Simulation summary

Calculations on V_O near the a-HfO$_2$/1L-WSe$_2$ interface (d = 6.3 Å from interface 1 into a-HfO$_2$, local coordination 3 × Hf) with HISS (remark: one site in one model; one charge is only metastable; the glass itself may hold the carrier; a nearby site is lower; a lower state of another sort isn't counted; includes a wider rearrangement of the stack; not converged with the cell's size; a lower structure may be missing; the same calculation in HSE06 missed its lab check) yield a transition level above valence band of monolayer WSe2 (+2/+1) of 2.43 eV.